Calculated properties

According to r2SCAN+rVV10, the PH3 adsorption complex on clean Ir(111) (coverage 0.98 × 10¹⁴ cm⁻², molecular state) (remark: at best metastable, as a reacted form is lower in r2SCAN+rVV10) has a net Bader charge on the adsorbate of 0.36 e and a work function change on adsorption of -0.85 eV. At the rev-vdW-DF2 level, SiF4 on the (110) surface of molybdenum precovered with 14.3 silicon atoms per nm² (A = 1.12 nm²) shows a net Bader charge on the adsorbate of -0.05 e, a work function change on adsorption of 0.02 eV and a highest harmonic wavenumber of the adsorbate of 979 cm-1. According to rev-vdW-DF2, Rh(211) with adsorbed cyclo-CCCH2CH2CHCHCHCH2 has a net Bader charge on the adsorbate of -0.37 e, a work function change on adsorption (one adsorbate per 1.07 nm²) of -0.88 eV and a highest harmonic wavenumber of the adsorbate of 3022 cm-1. At the r2SCAN+rVV10 level, ZnMe2 adsorbed on bare α-Al2O3(0001) (coverage 0.73 × 10¹⁴ cm⁻², molecular state) (remark: at best metastable, as a reacted form is lower in r2SCAN+rVV10) shows a net Bader charge on the adsorbate of 0.04 e and a vacuum level shift on adsorption of -0.78 eV. At the rev-vdW-DF2 level, atomic N adsorbed on N-terminated ε-TaN(10-11) shows a net Bader charge on the adsorbate of -1.40 e, a work function change on adsorption (one adsorbate per 1.12 nm²) of 0.20 eV and a highest harmonic wavenumber of the adsorbate of 594 cm-1. At the rev-vdW-DF2 level, NH2 adsorbed on Ru(0001) precovered with 1.3 dmbd per nm² (1.59 nm² cell, dmbd: 2,3-dimethylbutadiene) shows a net Bader charge on the adsorbate of -0.35 e, a work function change on adsorption of -0.24 eV and a highest harmonic wavenumber of the adsorbate of 3405 cm-1. At the r2SCAN+rVV10 level, Pt(MeCp)Me3 adsorbed on chlorinated monoclinic HfO2(-111), with 2.3 terminal Cl and 6.9 bridging Cl per nm² (coverage 0.76 × 10¹⁴ cm⁻², molecular state) shows a net Bader charge on the adsorbate of 0.01 e and a vacuum level shift on adsorption of -0.17 eV. According to r2SCAN+rVV10, dried amorphous SiO2 with strained, exposed Si sites, 1.4 free OH/nm² and adsorbed GeH4 (coverage 0.69 × 10¹⁴ cm⁻², molecular state) (remark: one small patch, and a learned potential made the glass; the surface is metastable, as it has a lower form) has a net Bader charge on the adsorbate of 0.03 e and a vacuum level shift on adsorption of -0.05 eV. According to rev-vdW-DF2, TiNI adsorbed on N/Ti-terminated TiN(100) has a net Bader charge on the adsorbate of -0.49 e, a work function change on adsorption (one adsorbate per 1.07 nm²) of 0.98 eV and a highest harmonic wavenumber of the adsorbate of 771 cm-1. At the r2SCAN+rVV10 level, EtSH adsorbed on Si(100)-(2×1), with one Cl on each dimer atom (coverage 0.85 × 10¹⁴ cm⁻², molecular state) shows a net Bader charge on the adsorbate of 0.01 e and a vacuum level shift on adsorption of -0.03 eV. According to r2SCAN+rVV10, AlEt3 adsorbed on AlN(0001), with NH2 on three in four of the top Al atoms and NH3 on the rest (coverage 1.00 × 10¹⁴ cm⁻², molecular state) (remark: the slab has an unscreened polarization field) has a net Bader charge on the adsorbate of 0.00 e and a vacuum level shift on adsorption of 1.12 eV. According to rev-vdW-DF2, the CHNHC/Ni(111) adsorption system has a net Bader charge on the adsorbate of -0.58 e, a work function change on adsorption (one adsorbate per 0.85 nm²) of -0.87 eV and a highest harmonic wavenumber of the adsorbate of 3329 cm-1.